First-principles data

crystal; space group; theory; cell volume per atom [A^3/atom]
HfTi4NbC6; P3m1, No. 156; WC; 10.5